DFT results

formula, symmetry, case, functional, remark, workfunction [eV]
Sc5SiSe4, -, "(100)-cut slab, about 9 Å thick ({310} on the underlying cubic axes), with S for the outermost Se", SG4, -, 3.0
PbPdYb (10-10), No. 189, 6.8 Å film, BEEF-vdW, -, 3.5
TaDyO4 (010), No. 13, 5.4 Å film, DFT (PBEsol), not the ground state, 5.7
Ag2Sr2Ge (010), No. 15, 6.0 Å film, HSE06 hybrid DFT, -, 2.8
VTiTa3C5 (110), No. 107, 6.6 Å film, DFT (PBEsol), -, 3.6
PtY2Te, -, "(11-20)-cut slab, about 12 Å thick (on the ordered crystal's own axes), with Ir for the outermost Pt", MS-B86bl, -, 3.3
Al2PtBa2 (11-20), No. 166, 8.6 Å film, HLE17, -, 2.8
AlPtCa (010), No. 57, 3.8 Å film, BEEF-vdW, doubtful, 3.5
Ni3Pt3Mo (0001), No. 176, 6.4 Å film, HSE06 hybrid DFT, -, 5.3
PtY5Se4 (100), No. 139, 6.0 Å film, HSE06 hybrid DFT, -, 3.0
RhPt2, I41/amd, "(001) surface, 17.4 Å film", DFT (PBEsol), -, 5.5
IrLaAs2 (11-20), No. 166, 6.1 Å film, HSE06 hybrid DFT, -, 3.7
MoTaN (110), No. 129, 8.7 Å film, DFT (PBEsol), -, 3.9
Au5In2, C2/c, "(001) surface, 3.8 Å film", HSE06 hybrid DFT, -, 3.8
Pt5In, C2/m, "(010) surface, 8.5 Å film", r2SCAN-L, -, 5.1
VSe5, No. 63, "free-standing 2D crystal, 1 layer", r2SCAN+D3(BJ), -, 4.5